crystal	space group	case	functional	median mean free path (MFP) of heat-conducting phonons [nm]	median heat-carrier speed [km s⁻¹]	median lifetime of the phonons responsible for heat conduction [ps]
rhombohedral K₂Zr(IO₃)₆	R-3	at 300 K	r2SCAN	10	1.9	4.8